Task: estimate the r2SCAN result for a (10-17)-oriented surface of MgGa<sub>2</sub>As<sub>2</sub> (R-3m, No. 166).
Answer: E<sub>surf</sub> 0.63 J/m²

Q: What does r²SCAN+rVV10 give for ordered Ga<sub>0.8</sub>Al<sub>0.2</sub>Sb (R3m, No. 160)?
A: The ΔE<sub>f</sub> is -0.21 eV/atom.